DFT results

formula  symmetry  method  remark  mean electronic relative permittivity  long-wavelength refractive index (mean over directions)
Li3Hg2In3Te8  P-4  PBEsol  doubtful  8.890  2.982